- Tl2PdClBr3 in Amm2, (010) surface, 10.1 Å film: r2SCAN surface energy 0.18 J/m2